Simulation summary

According to rev-vdW-DF2, the reaction Ru(tmm)(CO)3* → Ru(tmm)(CO)2* + CO* on Ru(0001) precovered with 7.5 NH per nm² (1.59 nm² cell, tmm: trimethylenemethane) (remark: the barrier may be too high, as the path starts above the reactants' lowest state; an earlier saddle may be higher) has a breaking Ru-C bond distance at the TS of 2.88 Å, an imaginary frequency of the transition state (magnitude, rigid slab) of 83 cm^-1, a net QTAIM charge on the adsorbate in the transition state of -0.99 e and a zero-point vibrational energy correction to the forward reaction barrier of 0.00 eV.

According to rev-vdW-DF2, the reaction Ru(dmbd)(CO)2* → Ru(CO)2* + dmbd* on Al-terminated RuAl(100) (dmbd: 2,3-dimethylbutadiene) (remark: the saddle is mainly another motion than the bond's breaking) has a breaking Ru-C bond distance at the TS of 2.60 Å, an imaginary frequency of the transition state (magnitude, rigid slab) of 7 cm^-1, a net QTAIM charge on the adsorbate in the transition state of -3.03 e and a zero-point vibrational energy correction to the forward reaction barrier of -0.05 eV.